Calculated properties

Within r²SCAN, Ga7Ta8ReF48 (P1) is found to have a G of 7 GPa and a Young's modulus of 16 GPa.